First-principles data

Crystal  System  Functional  Remark  Result
AlN(0001) with 3/4 ML NH₂ and 1/4 ML NH₃ on the top-layer Al atoms  reaction N-H* + Mo(MeCp)(CO)2(NO) → N-Mo(CO)2(NO)* + MeCpH (Mo(MeCp)(CO)2(NO) = dicarbonyl(methylcyclopentadienyl)(nitrosyl)molybdenum), supercell area of 1.00 nm²  ωB97M-V//r2SCAN+rVV10  r2SCAN+rVV10 missed its lab check on barriers; a higher saddle may lie on the way; the polar slab has an unscreened field  activation energy Ea referenced to the adsorbed state 3.33 eV; energy of the transition state with respect to the separated reactants 2.57 eV
Mn at the (10-11)[1-210] symmetric tilt grain boundary in hcp Ru  substituting for Ru, 7.6 solute atoms per nm²  r2SCAN meta-GGA  -  d_min(Mn-Ru) 2.48 angstrom; min. Mn-Mn interatomic distance, d_min 2.70 angstrom; Q_Bader of solute Mn 0.62 e; extra boundary-normal displacement of the grains compared with the clean boundary (positive = expansion) -0.09 angstrom
gaseous ZrCl3(OPh)  name: trichloro(phenoxo)zirconium  PBE0-D3(BJ)//ωB97X-D3(BJ)  not checked against measurements  vertical ionisation energy (VIE) 8.85 eV; adiabatic IP 8.40 eV; vertical first electron affinity 0.65 eV; EA_adiab 1.30 eV; vertical photodetachment energy of the anion 2.16 eV
BH2Br adsorbed on W(110)  -  r2SCAN+rVV10//rev-vdW-DF2  the same calculation in rev-vdW-DF2 missed its lab check on binding energies  G_ads (harmonic), 10 Pa, 200 °C -2.14 eV; G_ads (harmonic), 10 Pa, 300 °C -1.87 eV; G_ads (harmonic), 10 Pa, 400 °C -1.61 eV